First-principles data

## tetragonal Co2RhAl (P4/mmm)
hybrid DFT (HSE06) results
density of states within about 0.2 eV of the Fermi level: 0.364 states/eV per atom
spin polarisation near the Fermi level: -44.25 %
largest spin moment on one atom: 2.061 μB

## hexagonal Mo6As5P (P-62m)
DFT (r2SCAN) results
density of states within about 0.4 eV of the Fermi level: 0.435 states/eV per atom
highest zone-centre vibration of the computed cell: 362.4 cm⁻¹
energy of mixing from MoP and MoAs in the P-6m2 structure: 6.193 meV/atom